First-principles data

- La2NiHfO6 (space group P4/mmm): PBE D(E) averaged from about 0.2 eV below to about 0.2 eV above EF 0.193 states/eV per atom, largest on-site spin moment 0.000 μ_B, near-EF spin polarization 17.80 %
- InAl (space group R-3m): RPBE D(E) averaged from about 0.2 eV below to about 0.2 eV above EF 0.461 states/eV per atom, mean Fermi speed 13.13 10⁵ m/s